Calculated properties

compound; functional; distance between the Ga and C atoms of the reacting bond in the first reactant [angstrom]; Mayer bond order in reactant 1 of the Ga–C bond involved in the reaction; Hirshfeld charge of Ga in the first reactant [e]; length of the silicon–chlorine bond that reacts in the second reactant [angstrom]; Mayer bond index for the Si-Cl bond that reacts in the second reactant; q(Si) (Hirshfeld, second reactant) [e]
the gas-phase ligand exchange Ga(C2H5)3 + SiCl(CH3)3 → Ga(C2H5)2Cl + Si(CH2CH3)(CH3)3; ωB97X-D3(BJ); 1.98; 1.01; 0.50; 2.08; 1.09; 0.39